With RPBE on rescaled rev-vdW-DF2 geometries, we obtain for one zirconium atom incorporated on the nickel sublattice of NiAl at 4.3 Å below the aluminum-terminated (100) face (remark: the same calculation in rev-vdW-DF2 missed its lab check on pure metals; the clean slab may be magnetic) an E_sub (Zr from Zr(s), Ni to FM Ni(s)) of 2.52 eV.

Calculations on chlorine trapped by the oxygen vacancy in Ir1 O2 (space group P4₂/mnm) (Cl adjacent to 3 Ir and 5 O) with r2SCAN+rVV10 on rescaled r2SCAN geometries (remark: not checked against measurements) yield a binding energy of interstitial chlorine to the vacancy excluding ZPE (positive for attraction) of 6.67 eV and a trapping energy of interstitial chlorine at the vacancy (positive if trapping is favourable, including r2SCAN zero-point energy) of 6.66 eV.

Calculations on a bilayer of MoSiGeN4 (N-Ge-N-Mo-N-Si-N from the bottom) on MoSi2N4 in AbBcBbA BcCaCcB stacking (stacking listed bottom to top, anions in uppercase, layers strained to a common in-plane lattice constant) with LDA (remark: not checked against measurements) yield an interlayer separation measured between the facing planes of atoms of 2.904 Å, a change in electrostatic potential from the bottom vacuum to the top vacuum of 701.9 mV, an interlayer shear mode of rigid layers of 17.8 1/cm and an ω_LBM (rigid layers) of 27.3 1/cm.

With harmonic transition-state theory on rev-vdW-DF2, we obtain for BH* → B* + H* on F-precovered Ir(211) (14.6 F/nm²) (1.09 nm² of surface per periodic cell) (remark: this method missed its lab check on clean surfaces' barriers; the layer rearranges into a higher form than its reference, and a lower one may exist; the layer has a lower arrangement that the search missed; the layer rearranges into a lower form than its reference) a lg(k_fwd/s⁻¹) at 200 °C of 6.4, a lg(k_fwd/s⁻¹) at 300 °C of 7.6 and a lg(k_fwd/s⁻¹) at 400 °C of 8.5.

With HSE06 on r2SCAN geometries, we obtain for an O atom (bonded to 2 In and 2 Zn; 2.99 Å from the defect) at interstitial H (charge +1; as a hydroxyl; nearest metals Zn at 2.4 Å, Zn at 2.4 Å, Zn at 2.6 Å, Zn at 2.6 Å and In at 2.6 Å) in non-crystalline In-Zn oxide of metal composition In:Zn = 1:3 (remark: such values missed their lab check; a learned potential made the glass) a ¹⁷O quadrupole coupling constant (C_Q) of 2.87 MHz.

With r2SCAN+rVV10, we obtain for the etch step (*N)2SiF2 + H(g) → (*N)SiF2• + *NH (H• breaking the Si-N back bond, from the N side; once the site has reacted with 1 HF; the site also has a dative bond to *NH2) on β-Si₃N₄(0001) with 6.0 × 10¹⁴ F/cm² and 6.0 × 10¹⁴ NH/cm² (computational cell spanning 1.50 nm² in the surface plane) a change in outward dipole moment per cell after the reaction step and removal of any gaseous product, relative to the surface before the step of 1.23 e Å.

With HSE, we obtain for the complex formed by a W atom occupying a Hf lattice site and a La atom occupying a Zr lattice site in Hf1 O4 Zr1 (space group Pc) (polar orthorhombic phase, Hf and Zr in alternate (001) planes, charge -2, spin 3/2, about C1 symmetry, nucleus: La with 8 O at 2.21 to 2.83 Å, part of the defect, 3.65 Å from the atom with the most spin) (remark: hardly checked against measurements for such a metal; the isotropic part lacks core polarization) a smallest-magnitude principal value of the HFC tensor A(¹³⁹La) of -0.06 MHz, a ¹³⁹La A-tensor principal component (intermediate in magnitude) of -0.16 MHz and a largest-magnitude principal value of the ¹³⁹La hyperfine tensor of -0.84 MHz.

With HSE06 on r2SCAN geometries, we obtain for an O atom (bonded to 3 In; 2.05 Å from the defect) at interstitial H (charge +1; as a hydroxyl; nearest metals In at 2.4 Å, In at 2.6 Å, Ga at 2.8 Å, In at 2.8 Å and In at 3.0 Å) in non-crystalline In-Ga oxide of metal composition In:Ga = 3:1 (remark: such values missed their lab check; a learned potential made the glass; includes a lasting rearrangement of the glass) a ¹⁷O quadrupole coupling constant (C_Q) of 6.11 MHz.